Simulation summary

## Rb2I3BrF2 in I4mm
N12 results
remark: without LO-TO splitting
top optical phonon: 279 cm⁻¹

## KU2Te6 in Immm
MACE-MPA-0 (machine-learned potential) results
energy of formation: -0.71 eV per atom

## Fe2Co9Cu in P4/mmm
PBEsol results
remark: doubtful
density of states within about 0.4 eV of the Fermi level: 1.092 states/eV per atom

## TiTa2W5 in Pm
PBEsol results
volume: 16.0 Å³ per atom

## BaEuCu2Se2F2 in P4mm, (001) in-plane biaxial strain of +2%
r²SCAN results
net moment: 0.87 μB per atom

## Y2ScGaN4 in Cmmm
PBEsol results
hole mass (harmonic mean over directions): 0.294 m_e
shear modulus (Hill average): 103.7 GPa
Young's modulus (Hill average): 259.3 GPa
Poisson's ratio (Hill average): 0.251
longitudinal speed of sound in a polycrystal: 7.385 km/s

## Zr2WAl2 in P4/mbm
PBEsol results
volume: 18.1 Å³ per atom

## As4Al2NSb5 in Pm
MACE-MPA-0 (machine-learned potential) results
remark: doubtful: it relaxed to a cell whose proportions differ from the given one's by over 8%
volume: 27.2 Å³ per atom

## PbMn4Se2Te3 in I-4m2
HSE06 results
largest spin moment on one atom: 4.553 μB

## FeIr2Zn in P4/mmm
SOGGA results
remark: not the ground state
net moment: 0.40 μB per atom

## Ag3Cd2AsO6 in C2/m, [010]–[100] shear strain: +1.2%
r²SCAN results
calculated band gap: 0.43 eV

## Cr2VNb2N5 in P-1, ordered P-1 structure
PBEsol results
remark: doubtful
largest spin moment on one atom: 1.946 μB